Crystal	System	Functional	Remark	Shortest bond from adsorbate Ga to surface Ru [Å]
GaCl3 on clean Ru(0001)	not dissociated, surface concentration 0.99E14 cm-2	vdW-DF2	at best metastable, as a reacted form is lower in r2SCAN+rVV10	2.67